We ran PBE+U on KLi6VO6 in R-3m and found that its formation energy is -2.21 eV/atom.
We ran DFT (PBE) on N$_{3}$RuTiZr in P3m1 (fixed HfZrTiN$_{3}$ cell) and found that its density of states within about 0.2 eV of the Fermi level is 0.486 states/eV per atom.
We ran WC on ordered Hf$_{0.25}$Zr$_{0.5}$Ti$_{0.25}$O$_{2}$ in C2/m (remark: doubtful: it includes the strain energy of another functional's geometry) and found that its formation energy is -3.37 eV/atom.
When zinc monosulfide (ZnS) in P6$_{3}$mc (ε$_{biax}$ = +2% in the (0001) plane) is calculated with DFT (PBEsol), the strain normal to the (0001) plane is -1.275 %.
When filled skutterudite As$_{12}$LaRu$_{4}$ is calculated with PET-OMAD-S (machine-learned potential), the shear modulus (Hill average) is 77.42 GPa, the Young's modulus (Hill average) is 191.9 GPa, the elastic constant C11 is 233.3 GPa, the elastic constant C12 is 67.22 GPa, the elastic constant C44 is 73.90 GPa and the Poisson's ratio (Hill average) is 0.239.
When antifluorite dilithium telluride (under uniaxial strain of +2.25% in the [001] direction, other dimensions fixed) is calculated with DFT (PBE), the mean distance to the nearest neighbour is 2.842 Å, the shortest distance from Li to its first shell of neighbours is 2.842 Å and the longest distance from Li to its first shell of neighbours is 2.842 Å.
When O$_{4}$RuTi in Cmmm (fixed ZrTiO$_{4}$ cell) is calculated with optB88-vdW, the calculated band gap is 0.00 eV.
When Fe$_{4}$Ni in C2/m (ε$_{biax}$ = +3% in the (100) plane) is calculated with DFT (r2SCAN), the density of states at the Fermi level is 0.736 states/eV per atom, the spin polarisation near the Fermi level is -63.31 % and the largest spin moment on one atom is 2.949 μB.